Pd3Au3In2 (space group Pmmm), -0.5% uniaxial strain along [001]
functional: MACE-MPA-0 (machine-learned potential)
volume: 17.5 Å³/atom